DFT results

[HISS] interstitial oxygen in amorphous InGaZnO4 (remark: a learned potential made the glass; not checked against measurements, and a related check on crystals missed): spread (1σ) of the 0/-2 defect transition level over sites = 0.24 eV, σ[ε(0/-2) − EV] over sites = 0.29 eV